crystal; space group; system; theory; result
(101̄0)-oriented intermetallic Ba₆PdAg surface; P3̄1c; outermost layer Ba₄Ag, subsurface Ba₄Pd₂; r²SCAN; surface energy per unit area 0.3 J/m2
AsOSbSr₄; I4mm; Ni at the Sr position, 4b site (0, 0.5, 0.16), under growth conditions most favorable to the defect; r2SCAN+rVV10 with HSE06 band edges; "defect formation energy of the +2 charge state for E_F at the valence band edge 3.13 eV; defect formation energy of the 0 charge state for E_F at the valence band edge 2.51 eV; defect formation energy of the -1 charge state for E_F at the valence band edge 3.01 eV; defect formation energy of the -2 charge state for E_F at the valence band edge 4.33 eV"
Li2O; Fm-3m; Cu on Li's site, in the growth that favours it most; r2SCAN with HSE06 band edges; "defect formation energy of the +2 charge state for E_F at the valence band edge -0.87 eV; defect formation energy of the +1 charge state for E_F at the valence band edge -0.63 eV; defect formation energy of the 0 charge state for E_F at the valence band edge 1.23 eV; defect formation energy of the -1 charge state for E_F at the valence band edge 7.87 eV; defect formation energy of the -2 charge state for E_F at the valence band edge 15.11 eV"
ordered Mg₀.₅Zn₀.₅Se; Pmn2₁; interstitial H, in the growth environment that most promotes this defect; r2SCAN+rVV10 with HSE06 band edges; "defect formation energy of the +1 charge state for E_F at the valence band edge 0.57 eV; defect formation energy of the 0 charge state for E_F at the valence band edge 2.71 eV; defect formation energy of the -1 charge state for E_F at the valence band edge 3.79 eV"